Computed values

formula; symmetry; system; theory; mean bond length at the Cs site for 8-fold coordination [angstrom]; mean bond length at the Rb site for 8-fold coordination [angstrom]
CsRbCu2S4; C2/m; superlattice, 2/2 stacking; r2SCAN; 3.589; 3.572